{"compound": "MgGeCS", "space_group": "Pmm2", "method": "PET-MAD-S 1.6 (machine-learned potential)", "heat of formation [eV atom⁻¹]": -0.16}
{"compound": "gamma-gallium monoselenide", "method": "MACE-MPA-0 (machine-learned potential)", "remark": "doubtful: it includes the strain energy of another functional's geometry", "heat of formation [eV atom⁻¹]": -0.60, "measured": "GaSe (phase not stated): formation enthalpy = -158.99 kJ/mol (298 K)"}
{"compound": "ordered Sn0.5Ge0.5", "space_group": "P63/mmc, hexagonal", "method": "rev-vdW-DF2", "remark": "doubtful: it includes the strain energy of another functional's geometry", "heat of formation [eV atom⁻¹]": 0.18}
{"compound": "Ba4PbO5 (barium lead oxide)", "space_group": "I4/mmm, tetragonal", "method": "SCAN", "remark": "doubtful: it includes the strain energy of another functional's geometry", "heat of formation [eV atom⁻¹]": -2.42}
{"compound": "SnSi2CGe2", "space_group": "P3m1, trigonal", "method": "DFT (PBE)", "heat of formation [eV atom⁻¹]": 0.48}
{"compound": "ZrTaSi4 (zirconium tantalum silicide)", "space_group": "P2, monoclinic", "method": "r2SCAN meta-GGA", "heat of formation [eV atom⁻¹]": -0.47}
{"compound": "NaAg3Li4S4 (sodium silver lithium sulfide)", "space_group": "P-43m, cubic", "method": "WC", "remark": "doubtful: it includes the strain energy of another functional's geometry", "heat of formation [eV atom⁻¹]": -0.80}
{"compound": "GeSb2S4", "system": "atomically thin sheet", "method": "PET-MAD-S 1.6 (machine-learned potential)", "heat of formation [eV atom⁻¹]": -0.20}
{"compound": "Pt-Ni-Cu compound PtNi4Cu5", "space_group": "P4/mmm, tetragonal", "method": "r2SCAN meta-GGA", "heat of formation [eV atom⁻¹]": 0.05}
{"compound": "W3ReS8 (tungsten rhenium sulfide)", "space_group": "P-6m2, hexagonal", "method": "WC", "remark": "doubtful: it includes the strain energy of another functional's geometry", "heat of formation [eV atom⁻¹]": -0.82}
{"compound": "Tl2Y2S3O", "space_group": "Pm, monoclinic", "method": "MACE-MPA-0 (machine-learned potential)", "heat of formation [eV atom⁻¹]": -1.75}
{"compound": "GaInO3", "space_group": "C2/m", "method": "optB86b-vdW", "remark": "doubtful: it includes the strain energy of another functional's geometry", "heat of formation [eV atom⁻¹]": -1.81}
{"compound": "TaSi5C4Ge2", "space_group": "P3m1, trigonal", "method": "DFT (PBEsol)", "heat of formation [eV atom⁻¹]": 0.19}
{"compound": "Sn3SSeTe", "space_group": "P3m1, trigonal", "method": "SevenNet-l3i5 (machine-learned potential)", "heat of formation [eV atom⁻¹]": -0.37}
{"compound": "ordered Ge1.5Si1.5N4", "space_group": "P-6, hexagonal", "method": "DFT (PBE)", "remark": "doubtful: it includes the strain energy of another functional's geometry", "heat of formation [eV atom⁻¹]": -0.55}
{"compound": "ordered SnS0.5Se0.5Te", "space_group": "Cm, monoclinic", "method": "DFT-LDA", "remark": "doubtful: it includes the strain energy of another functional's geometry", "heat of formation [eV atom⁻¹]": -0.10}